DFT results

| Compound | Space group | Method | Calculated bandgap [eV] |
|---|---|---|---|
| C₃₂H₃₀CoN₂O₁₀ | P-1, No. 2 | HSE | 4.06 |